DFT results

Ni5Bi2As4 (P-3m1)
functional: r²SCAN
volumetric mass density: 8.90 g/cm3
E_coh per atom: 3.78 eV per atom
DOS at E_F: 0.47 per eV per atom